{"compound": "(110) beta-cristobalite-type GeO2 surface", "space_group": "I-42d, tetragonal", "system": "5.4 Å film", "method": "DFT-LDA", "remark": "doubtful: it includes the strain energy of another functional's geometry", "surface energy [J m⁻²]": 1.63}
{"compound": "RuIr4", "space_group": "R-3m", "system": "(10-11) surface, 7.0 Å film", "method": "r²SCAN", "surface energy [J m⁻²]": 3.06}
{"compound": "(11-20) CuAlSe2 surface", "space_group": "R3m, rhombohedral", "system": "11.9 Å film", "method": "MACE-MPA-0 (machine-learned potential)", "surface energy [J m⁻²]": 0.23}
{"compound": "(010) CuHgSI surface", "space_group": "Pna21, orthorhombic", "system": "12.5 Å film", "method": "HISS", "remark": "doubtful: it includes the strain energy of another functional's geometry", "surface energy [J m⁻²]": 0.26}
{"compound": "MgLaPd", "space_group": "P-62m", "system": "(10-10) surface, 19.8 Å film", "method": "HSE", "remark": "doubtful: it includes the strain energy of another functional's geometry", "surface energy [J m⁻²]": 1.01}
{"compound": "(11-20) HgZn3STe3 surface", "space_group": "P3m1, trigonal", "system": "6.4 Å film", "method": "HSE12s", "remark": "doubtful: it includes the strain energy of another functional's geometry", "surface energy [J m⁻²]": 0.15}
{"compound": "(11-20) ScPdSi surface", "space_group": "P-6m2, hexagonal", "system": "4.2 Å film", "method": "PET-MAD-S 1.6 (machine-learned potential)", "surface energy [J m⁻²]": 1.78}
{"compound": "BaFeP", "space_group": "P4/nmm", "system": "(100) surface, 5.7 Å film", "method": "TM", "remark": "doubtful: it includes the strain energy of another functional's geometry", "surface energy [J m⁻²]": 1.13}
{"compound": "ZrPtGa2", "space_group": "Pnma", "system": "(001) surface, 14.8 Å film", "method": "vdW-DF3-opt2", "remark": "doubtful: it includes the strain energy of another functional's geometry", "surface energy [J m⁻²]": 1.99}
{"compound": "(110) B19 WIr surface", "system": "5.9 Å film", "method": "r²SCAN", "surface energy [J m⁻²]": 3.52}
{"compound": "(100) Sc2Pd2Ga surface", "space_group": "Immm, orthorhombic", "system": "8.5 Å film", "method": "SevenNet-0 (machine-learned potential)", "surface energy [J m⁻²]": 1.11}
{"compound": "(110) V4W5 surface", "space_group": "I4/mmm, tetragonal", "system": "13.0 Å film", "method": "DFT-LDA", "remark": "doubtful: it includes the strain energy of another functional's geometry", "surface energy [J m⁻²]": 3.37}
{"compound": "Ti2NbIn", "space_group": "Cmcm", "system": "(001) surface, 4.7 Å film", "method": "HSE", "remark": "doubtful: it includes the strain energy of another functional's geometry", "surface energy [J m⁻²]": 1.78}
{"compound": "(11-20) Au2Cu2Sn3Bi surface", "space_group": "P3m1, trigonal", "system": "4.3 Å film", "method": "HSE", "remark": "doubtful: it includes the strain energy of another functional's geometry", "surface energy [J m⁻²]": 0.62}
{"compound": "(110) HfSnS3Se surface", "space_group": "Imm2, orthorhombic", "system": "10.4 Å film", "method": "r²SCAN", "surface energy [J m⁻²]": 0.40}
{"compound": "(11-20) SrPtTeO6 surface", "space_group": "P312, trigonal", "system": "10.5 Å film", "method": "DFT-LDA", "remark": "doubtful: it includes the strain energy of another functional's geometry", "surface energy [J m⁻²]": 1.72}